Computed values

crystal  space group  theory  result
rhombohedral Y6SbO12  R-3, No. 148  r2SCAN  mean Bader basin volume (Y) 12.4 Å³; mean Bader basin volume (Sb) 9.2 Å³; mean Bader basin volume (O) 14.5 Å³
cubic Cs2TlAsBr6  Fm-3m, No. 225  r2SCAN+rVV10  mean Bader basin volume (Cs) 42.5 Å³; mean Bader basin volume (Tl) 27.3 Å³; mean Bader basin volume (As) 15.7 Å³; mean Bader basin volume (Br) 39.5 Å³
monoclinic Rb2Cd3Br8  C2/m, No. 12  r2SCAN+rVV10  mean Bader basin volume (Rb) 28.6 Å³; mean Bader basin volume (Cd) 17.1 Å³; mean Bader basin volume (Br) 38.8 Å³
Ta6Fe7  R-3m  r2SCAN  mean Bader basin volume (Ta) 15.8 Å³; mean Bader basin volume (Fe) 13.0 Å³
YSc3Pd8Sn4  R-3m  r2SCAN  mean Bader basin volume (Y) 14.5 Å³; mean Bader basin volume (Sc) 10.5 Å³; mean Bader basin volume (Pd) 20.3 Å³; mean Bader basin volume (Sn) 20.0 Å³
tetragonal Nb4NiRh4  I4/mmm, No. 139  r2SCAN  mean Bader basin volume (Nb) 14.3 Å³; mean Bader basin volume (Ni) 11.8 Å³; mean Bader basin volume (Rh) 16.8 Å³
orthorhombic TaNi2Rh  Amm2, No. 38  r2SCAN  mean Bader basin volume (Ta) 12.5 Å³; mean Bader basin volume (Ni) 11.8 Å³; mean Bader basin volume (Rh) 15.4 Å³
tetragonal Co2AuAl3  P4/mmm, No. 123  r2SCAN  mean Bader basin volume (Co) 18.6 Å³; mean Bader basin volume (Au) 22.9 Å³; mean Bader basin volume (Al) 6.0 Å³
pyrite-type MnTe2  -  r2SCAN+rVV10  mean Bader basin volume (Mn) 14.0 Å³; mean Bader basin volume (Te) 34.0 Å³
orthorhombic La3YGe2  Immm, No. 71  r2SCAN  mean Bader basin volume (La) 27.7 Å³; mean Bader basin volume (Y) 21.0 Å³; mean Bader basin volume (Ge) 36.7 Å³
rhombohedral Rb8In11  R-3c, No. 167  r2SCAN  mean Bader basin volume (Rb) 36.7 Å³; mean Bader basin volume (In) 46.3 Å³
tetragonal Mg5NiAu4  P4/mmm, No. 123  r2SCAN  mean Bader basin volume (Mg) 5.6 Å³; mean Bader basin volume (Ni) 23.5 Å³; mean Bader basin volume (Au) 29.0 Å³
orthorhombic Co4AlGe  Pmc21, No. 26  r2SCAN  mean Bader basin volume (Co) 12.6 Å³; mean Bader basin volume (Al) 5.3 Å³; mean Bader basin volume (Ge) 13.2 Å³
hexagonal DyMgIn  P-62m, No. 189  r2SCAN  mean Bader basin volume (Dy) 20.9 Å³; mean Bader basin volume (Mg) 8.4 Å³; mean Bader basin volume (In) 46.3 Å³
Ca6MgIn3  P21/m  r2SCAN  mean Bader basin volume (Ca) 17.8 Å³; mean Bader basin volume (Mg) 49.0 Å³; mean Bader basin volume (In) 50.1 Å³
monoclinic FrMoCl6  C2/c, No. 15  r2SCAN+U+rVV10  mean Bader basin volume (Fr) 39.1 Å³; mean Bader basin volume (Mo) 11.3 Å³; mean Bader basin volume (Cl) 29.5 Å³
orthorhombic Sc2PtGa3  Fmmm, No. 69  r2SCAN  mean Bader basin volume (Sc) 11.3 Å³; mean Bader basin volume (Pt) 26.0 Å³; mean Bader basin volume (Ga) 18.7 Å³
orthorhombic Mg8Pt2Zn  Immm, No. 71  r2SCAN  mean Bader basin volume (Mg) 7.3 Å³; mean Bader basin volume (Pt) 51.1 Å³; mean Bader basin volume (Zn) 44.3 Å³
orthorhombic Tl3Cd2I7  Pbam, No. 55  r2SCAN+rVV10  mean Bader basin volume (Tl) 32.0 Å³; mean Bader basin volume (Cd) 21.4 Å³; mean Bader basin volume (I) 45.2 Å³
triclinic Na4Ge2Se5  P-1, No. 2  r2SCAN+rVV10  mean Bader basin volume (Na) 9.8 Å³; mean Bader basin volume (Ge) 16.8 Å³; mean Bader basin volume (Se) 39.5 Å³
tetragonal YbFeRhGe2  I-4m2, No. 119  r2SCAN  mean Bader basin volume (Yb) 15.8 Å³; mean Bader basin volume (Fe) 13.0 Å³; mean Bader basin volume (Rh) 19.4 Å³; mean Bader basin volume (Ge) 18.6 Å³
hexagonal Ru3Zn  P-6m2, No. 187  r2SCAN  mean Bader basin volume (Ru) 14.1 Å³; mean Bader basin volume (Zn) 12.1 Å³
orthorhombic Sc6RhAu5  Cmmm, No. 65  r2SCAN  mean Bader basin volume (Sc) 10.9 Å³; mean Bader basin volume (Rh) 25.1 Å³; mean Bader basin volume (Au) 27.4 Å³
CaLaAu2  Fm-3m  r2SCAN  mean Bader basin volume (Ca) 14.1 Å³; mean Bader basin volume (La) 22.4 Å³; mean Bader basin volume (Au) 32.1 Å³
trigonal K6Hg3F14  P3, No. 143  r2SCAN  mean Bader basin volume (K) 19.7 Å³; mean Bader basin volume (Hg) 20.9 Å³; mean Bader basin volume (F) 17.6 Å³
rhombohedral Pb4ScSb3O13  R3m, No. 160  r2SCAN  mean Bader basin volume (Pb) 21.5 Å³; mean Bader basin volume (Sc) 8.4 Å³; mean Bader basin volume (Sb) 8.9 Å³; mean Bader basin volume (O) 13.5 Å³
monoclinic Ba2Sn2Sb3  C2/m, No. 12  r2SCAN+rVV10  mean Bader basin volume (Ba) 29.6 Å³; mean Bader basin volume (Sn) 31.6 Å³; mean Bader basin volume (Sb) 42.1 Å³
Rb2Al2O(PO4)2  P-1  r2SCAN  mean Bader basin volume (Rb) 27.7 Å³; mean Bader basin volume (Al) 3.5 Å³; mean Bader basin volume (P) 2.8 Å³; mean Bader basin volume (O) 18.2 Å³
cubic ZrCoNiIn  F-43m, No. 216  r2SCAN  mean Bader basin volume (Zr) 13.8 Å³; mean Bader basin volume (Co) 15.2 Å³; mean Bader basin volume (Ni) 15.7 Å³; mean Bader basin volume (In) 17.9 Å³
monoclinic NiV2Se4  C2/m, No. 12  r2SCAN  mean Bader basin volume (Ni) 11.4 Å³; mean Bader basin volume (V) 10.4 Å³; mean Bader basin volume (Se) 24.8 Å³
orthorhombic Ti6SnBi  Amm2, No. 38  r2SCAN  mean Bader basin volume (Ti) 14.6 Å³; mean Bader basin volume (Sn) 28.9 Å³; mean Bader basin volume (Bi) 30.0 Å³
rhombohedral Cs3Tl3VI8  R-3m, No. 166  r2SCAN+U+rVV10  mean Bader basin volume (Cs) 40.3 Å³; mean Bader basin volume (Tl) 35.1 Å³; mean Bader basin volume (V) 14.3 Å³; mean Bader basin volume (I) 52.1 Å³